Calculated properties

[DFT-PBEsol] InGaN2 (space group P3m1, trigonal): a = 3.351 Å, cell parameter along the c axis = 5.493 Å, density = 6.608 g/cm³, mean NN distance = 1.993 Å, smallest interatomic separation = 1.925 Å
[MACE-MPA-0 (machine-learned potential)] Ba4Si3GeO12 (space group P1, triclinic): Hill shear modulus = 27.69 GPa, Hill-averaged Young's modulus = 70.57 GPa, ω_max(Γ) of the simulation cell = 972.3 cm-1, mixing enthalpy with respect to P212121 BaGeO3 and P212121 BaSiO3 = 1.869 meV per atom, Hill-averaged Poisson ratio = 0.274, longitudinal wave speed c_L in a polycrystal = 4.514 km s⁻¹
[DFT-PBEsol] WMoGe2Si2 (space group P4mm, tetragonal), neutral missing tungsten atom, 24-atom host supercell: mean density of states in a window of roughly ±0.4 eV centred on E_F = 0.248 states/eV per atom
[DFT-PBEsol] BeFeNiSi, (110)-oriented slab, ≈8 Å thick, Be → Ga substitution at the outermost Be sites: workfunction = 4.73 eV
[r2SCAN+D3(BJ)] CuI (space group P3m1, trigonal), isolated sheet, 2L: valence band maximum below the vacuum level = 4.91 eV [expt.: CuI (F-43m): ionisation energy 5.2 eV]
[DFT (LDA)] high-temperature clinoenstatite (MgSiO3) (space group C2/c), (001) surface, 7.4 Å film (remark: doubtful: it includes the strain energy of another functional's geometry): surface energy = 1.46 J/m^2
[DFT-PBE] GeSi3 (space group P3m1, trigonal), neutral germanium-on-silicon antisite (next to 1 Ge and 3 Si), 36-atom supercell at -1.5% (0001) epitaxial strain: theoretical largest spacing between adjacent energy levels near the Fermi level = 0.383 eV, theoretical E_LUMO − E_HOMO = 0.383 eV
[DFT-PBE] B2 CoSi: a = 2.784 Å
[r2SCAN+rVV10] Ge2SSe (space group Pmc2_1, orthorhombic), isolated sheet, 2L (remark: doubtful): electron affinity (EA) = 3.42 eV
[DFT (LDA)] IrSbS (space group Pmn2_1, orthorhombic), (010)-oriented surface, 9.8 Å thick film: mean NN distance = 2.389 Å, geometric slab thickness excluding atomic radii = 9.281 Å, smallest interatomic separation = 2.243 Å
[DFT (LDA)] In2GaAs3 (space group I-4m2), (100) surface, 6.2 Å film: electron affinity (EA) = 4.90 eV
[PET-MAD-S 1.6 (machine-learned potential)] CuSi2N3 (space group Cmc2_1, orthorhombic), (110)-oriented surface, 4.7 Å thick film: surface energy = 1.67 J/m^2
[AM05] HfZrTiN3 (space group Imm2, orthorhombic): mean density of states in a window of roughly ±0.4 eV centred on E_F = 0.378 states/eV per atom
[DFT-PBE] HgMnTe2 (space group P-4m2, tetragonal), indium dopant on a mercury site, 1/8 substitution (remark: doubtful): total magnetic moment per cell = 0.001 μ_B, largest on-site spin moment = 4.078 μ_B
[DFT-PBE] Ti3WAl8 (space group Amm2, orthorhombic): mean density of states in a window of roughly ±0.4 eV centred on E_F = 0.518 states/eV per atom
[DFT-PBEsol] NbWTe3S, sheet: mean density of states in a window of roughly ±0.4 eV centred on E_F = 0.712 states/eV per atom, enthalpy of mixing from the two-dimensional end members W2Te3S and Nb2Te3S of the same structure type = 22.65 meV per atom
[revPBE] La4Hf3ZrO14 (space group R-3m, rhombohedral) (remark: doubtful: it includes the strain energy of another functional's geometry): mixing enthalpy with respect to Fd-3m La2Zr2O7 and Fd-3m La2Hf2O7 = 0.134 meV per atom
[DFT-PBE] Ga2AlPAs2 (space group P3m1, trigonal): m_e* = 0.09 mₑ
[DFT-PBEsol] TaNbW6Si6Ge2 (space group Fmm2, orthorhombic): mean atomic volume = 15.0 A^3/atom
[DFT (LDA)] In4Te3 (space group R-3m, rhombohedral), (10-11)-oriented surface, 3.7 Å thick film (remark: doubtful): mean density of states in a window of roughly ±0.2 eV centred on E_F = 0.459 states/eV per atom
[DFT-PBEsol] MnP-type PdSi, (100)-oriented surface, 16.6 Å thick film: surface energy = 1.82 J/m^2
[DFT-PBE] InGaAlP3 (space group P3m1, trigonal): theoretical largest spacing between adjacent energy levels near the Fermi level = 1.011 eV, theoretical E_LUMO − E_HOMO = 1.011 eV
[DFT-r2SCAN] rock-salt LaAs (space group Fm-3m), Sr substituting for La, 1 in 27 (remark: doubtful): mean density of states in a window of roughly ±0.4 eV centred on E_F = 0.145 states/eV per atom
[PW91] clinopyroxene MgGeO3 (space group C2/c), (001) surface, 10.2 Å film (remark: doubtful: it includes the strain energy of another functional's geometry): surface energy = 1.08 J/m^2